Compound, System, Functional, Remark, Result
Ru(0001) with a terrace F density of 8.9 per nm², "etch step *RuO + *F → RuOF(g) (the Ru is an adatom, and takes F from the terrace), in-plane supercell area: 1.01 nm2", rev-vdW-DF2//r2SCAN+rVV10, not checked against measurements; its electronic state is in doubt; the initial surface has a lower form; the open-shell product is less sure, overall reaction energy to the desorbed products 3.17 eV
H2(ads) → 2 H(ads) on Cp-covered Mo(110) (1.7 Cp nm⁻²), periodic surface cell of 1.75 square nanometres, r2SCAN+rVV10//rev-vdW-DF2, not checked against measurements, "energy change of the surface reaction, each species adsorbed on its own -1.09 eV"